Calculated properties

LAK ΔSCF on r2SCAN geometries run on a-InGaZnO (In:Ga:Zn = 5:1:6), In atom (with a share of the trapped electrons; neighbours O at 2.07, 2.11, 2.16 and 2.29 Å; nearest metal Zn at 2.69 Å; 2.02 Å from the defect) at an O vacancy (charge 0; the missing O was bonded to 2 In and 2 Zn; nearest metals Zn at 1.7 Å, In at 1.8 Å, In at 2.0 Å, Zn at 2.4 Å and Zn at 3.1 Å) (remark: not checked against measurements; a learned potential made the glass) finished: ΔE_B(In 3d) with respect to the pristine-film In average = 0.08 eV
HSE06 ΔSCF on r2SCAN+rVV10 geometries run on bare m-HfO2(001) surface, surface Hf atom (bonded to 6 O; 0.9 Å below the adsorbate-free surface's top heavy atom) beside reacted H2S (split into SH (on Hf) and H (on O)), surface coverage 0.95 nm⁻² (remark: its lab check passed, but had no case like this; the surface is metastable, as it has a lower form; other products may be lower; less sure for a transition metal in a compound) finished: Hf 4f7/2 BE shift from the substrate signal = 0.06 eV
RPBE run on a 5-atom Pt cluster on Cu(100), lowest form found, unreacted with the surface (remark: the same calculation in r2SCAN+rVV10 missed its lab check; a larger cell may hold a lower, longer shape) finished: energy gain per atom on clustering of isolated adatoms (positive if clustering is favourable) = 0.26 eV, energy required to detach a single atom from the cluster onto the bare surface as an isolated adatom = 0.56 eV, energy per atom above the bulk-metal reference = 0.18 eV, E_b/n relative to isolated gas-phase atoms (positive = bound) = 4.65 eV, energy to split into supported clusters of 3 and 2 atoms = 0.48 eV
r2SCAN meta-GGA run on interstitial H near the interface of amorphous SiO2 on amorphous InGaZnO4, 1.9 Å into the amorphous InGaZnO4 from interface 2, bonded to 1 O at charge +1, bonded to 1 O at charge -1, Fermi level at the VBM of amorphous InGaZnO4, against H2 molecules (remark: one site in one model; not checked against measurements) finished: formation energy of the +1 charge state = -2.13 eV